Formula  Space group  Case  Functional  Remark  Result
Si-Si back-bond oxidation of corner SiH-Si on an H-saturated Si10 cluster mimicking a (111) silicon face, by ClO⁻ anions in water  -  reactants plus 3 explicit H2O, etchant conc. 1 M, multistep oxidative route  ωB97M-V/C-PCM//B3LYP-D4  this method missed its lab check  Gibbs energy of the reactant complex relative to the separated reactants (25 °C) 39.0 kJ/mol; Gibbs energy of the first transition state relative to the separated reactants (Si-O forms, 25 °C) 42.6 kJ/mol; Gibbs energy of the intermediate relative to the separated reactants (with the bond whole, 25 °C) 36.3 kJ/mol; Gibbs energy of the second transition state relative to the separated reactants (Si-O forms, Si-Si breaks and O-Cl breaks, 25 °C) 58.2 kJ/mol; Gibbs energy of the product complex relative to the separated reactants (25 °C) -423.0 kJ/mol
cubic Al2 Au1  Fm-3m  vacancy-assisted Cr migration, substitutional on the Al site, paired with V_Al  PBEsol on r2SCAN geometries  the same calculation in r2SCAN missed its lab check  activation energy of diffusion at a fixed vacancy concentration 0.95 eV
N-doped Σ3 (111)[1-10] coherent twin grain boundary of fcc Ir  -  interstitial dopant, areal concentration 3.12×10¹⁸ m⁻²  r²SCAN  -  shortest N-Ir distance 1.90 Å; Bader charge of the N solute -0.93 e; expansion normal to the boundary, relative to the clean one 0.19 Å
Si(CH3)2(CHCH2) adsorbed on Al/Cu-terminated η2-CuAl(001) (axes b < c < a)  -  -  rev-vdW-DF2  -  shortest bond from adsorbate C to surface Al 2.03 Å; shortest bond from adsorbate Si to surface Al 2.49 Å; C-C bond length within the adsorbate 1.54 Å; longest C-Si bond length within the adsorbate 1.90 Å
cubic Y2O3  Ia-3  N-on-O substitution adjacent to the Y vacancy, charge +1, spin 1/2, on the Y site with 6 O at a mean 2.28 Å, about C1 symmetry, nucleus: N with 2 O at 1.36 Å and 2 Y at 2.87 to 2.94 Å, part of the defect and with the most spin  HSE  -  net p spin on the atom (in its PAW sphere) 0.461 electrons
amorphous 1:3:6 indium-gallium-zinc oxide  -  Ga atom (bonded to 5 O; 3.52 Å from the defect) at an O vacancy with one H 3.6 Å away (charge -1; as H on metal; the missing O was bonded to 4 Zn; the metals nearest to the vacant site are Zn at 1.6 Å, In at 1.6 Å, Zn at 1.9 Å, Zn at 3.3 Å and Zn at 3.5 Å)  r²SCAN  not checked against measurements; a learned potential made the glass; metals trap two of the electrons, and in HSE06 such forms are almost never as stable as charge +1; without the cell's charged background, about 0.2 eV higher per unit of positive charge; with the core hole its sign may differ  initial-state Ga 1s binding-energy shift (relative to its element's mean in the defect-free film) -0.15 eV; initial-state Ga 1s binding-energy shift (relative to the same atom without the defect) 0.05 eV
the reaction Al(CH3CH(CH2)CH3)2(CH3O)* → Al(CH3CH(CH2)CH3)2* + CH3O* on Al-terminated D023-ZrAl3(110)  -  -  RPBE//rev-vdW-DF2  this method puts whole depositions too far uphill  reaction energy (each species adsorbed separately) -0.02 eV
CH2 adsorbed on the (0001) surface of ruthenium precovered with 1.3 dmpd per nm²  -  1.59 nm² cell, dmpd: 2,4-dimethylpentadienyl  optB88-vdW//rev-vdW-DF2  the same calculation in rev-vdW-DF2 missed its lab check on clean surfaces  formation energy (against CH4(g) and H2(g)) 0.50 eV
O vacancy near the amorphous La2O3/amorphous HfO2 interface  -  4.9 Å from interface 1 in a-La2O3, coordinated by 4 La  HISS  one site in one model; the glass itself may hold the carrier; the same calculation in HSE06 missed its lab check  transition level above valence band of amorphous La2O3 (0/-1) 4.92 eV; transition level above valence band of amorphous La2O3 (-1/-2) 5.11 eV
organosilicate glass (SiCOH) with one methyl group to three Si (modelled as Si30C10O55H30)  -  reaction Si-O + HBr → Si-Br + H-O of one molecule with one Si-O bond, at one 1.62 Å bond picked as typical, with the attacked Si bonded to 4 O, and the leaving O to 2 Si at an angle of 137° to the bond, at the transition state  r2SCAN+rVV10  the glass is a bond-switching model; the attacked bond doesn't fully break  Bader charge of the attacked Si 3.14 e; Bader charge of the leaving O -1.49 e; Bader charge of the molecule's Br -0.68 e; Bader charge of the transferred H 0.65 e
2H-phase MoTe2 (P63/mmc) with 2.08% Si-for-Te substitution (dopant concentration 5.4×10²⁰ cm⁻³)  -  bulk layered structure, periodically repeated neutral impurities, r2SCAN+rVV10 lattice of the pure host, spin-orbit coupling not included  r2SCAN on r2SCAN+rVV10 geometries  not checked against measurements  theoretical change in the band gap on doping (between the host-like band edges) 0.020 eV
transition state of the gas-phase ligand exchange NbH3Cp2 + Al(CH3)3 → NbH3(CH3)Cp + Al(CH3)2Cp  -  singlet PES, step 1/2  ωB97X-D3(BJ)  -  magnitude of the imaginary frequency 115 cm-1; total Hirshfeld charge on the first reactant's atoms 0.21 e
V_O–F complex near the Al2SiO5/GaN(0001) interface  -  GaN(0001)/a-Al2SiO5, Ga face, interface 1, distance 0.8 Å into a-Al2SiO5  HISS  one site in one model; not checked against measurements  binding energy (positive if bound) relative to a free F atom (charge +1 before and after) 6.34 eV; binding energy (positive if bound) relative to a free F atom (Fermi level at the CBM of GaN) 5.57 eV
amorphous In-Ga-Zn oxide (In:Ga:Zn = 4:1:1)  -  In atom (bonded to 6 O at 2.08 to 2.45 Å), defect-free, quenched sample 7  r2SCAN with semicore states  such values missed their lab check, which had only other elements; a learned potential made the glass  quadrupole coupling C_Q of ¹¹⁵In -234 MHz
clean α-Al2O3(1-102) surface  -  etch step *AlCl2 + HCl(g) → *AlCl2-Cl + H (on 1 Cl) (HCl splitting its H-Cl bond; once the site has reacted with 2 HCl), in-plane cell area of 1.22 nm²  r2SCAN+rVV10  not checked against measurements; other bonds change too; the product isn't quite the equation's  reaction energy (from the separated reactants to the product) -0.34 eV
one H atom captured in an O vacancy in a-InAlZnO_x (In:Al:Zn = 3:1:2)  -  Fermi energy set to the CBM, with respect to ½O2 and ½H2  r²SCAN  a learned potential made the glass; not checked against measurements; some of its traps are shallow in r2SCAN, and may ionise in a larger cell; at some sites another trap is over 1 eV lower  standard deviation over sites of the formation energy (charge -1) 0.63 eV